First-principles data

DFT-PBEsol gives hexagonal HfCuZn (P-6m2) a mean atomic volume of 15.3 Å³/atom.
DFT-r2SCAN predicts that a (0 1 0)-oriented surface of monoclinic Be2HgZnSe4 (Cm) (7.7-Å-thick slab) has a calculated VBM–CBM gap of 2.25 eV.
DFT-r2SCAN gives the neutral point defect Fe_Pd (site 4 of 5) in tetragonal NbFePd14 (P4/mmm) (32-atom supercell, referenced to the pure elements) an energy of formation of -0.08 eV.
DFT-r2SCAN gives the point defect W_Ru in CsCl-type RuAl (1/32 substitution) (remark: doubtful: the result may have an error that comes from the set-up or the analysis) an average bond length at the dopant site (8 nearest neighbors) of 2.684 Å.